Calculated properties

At the DFT (PBEsol) level, a neutral H interstitial (H_i) in La8GeSe7 [I4/mmm, tetragonal] (supercell size: 32 atoms, reference: pure elements) shows a defect formation energy of -0.09 eV.